Crystal; Space group; experiment; Functional; Remark; Heat of formation [eV per atom]
ThOsH6; R-3m; -; DFT-r2SCAN; -; -0.5
Mg2Nb2Zr; I4/mmm, no. 139; -; PET-OMAD-S (machine-learned potential); -; 0.2
Ag2CuGeS4; I-4; -; vdW-DF2; -; -0.4
ordered In0.2Al0.8Sb; Cm, no. 8; -; OFR2; -; -0.2
IrRh2Ti3; P4/mmm, no. 123; -; DFT-PBEsol; -; -0.8
AuO6ScSr2; Fm-3m, no. 225; -; DFT-HSE06; -; -2.1
LuNaO2; P63/mmc, no. 194; -; WC; doubtful: it includes the strain energy of another functional's geometry; -2.9
Ni2AuCd; P4/mmm; -; OFR2; -; 0.0
Au2LaPd; R3m, no. 160; -; DFT-HSE06; -; -0.7
Rh3Y2Zr; P-3m1, no. 164; -; DFT-PBEsol; -; -0.8
chalcopyrite GeP2Zn; -; formation enthalpy -96.7 kJ/mol; DFT-r2SCAN; -; -0.3
GeRhY2; Amm2, no. 38; -; DFT-PBEsol; -; -0.9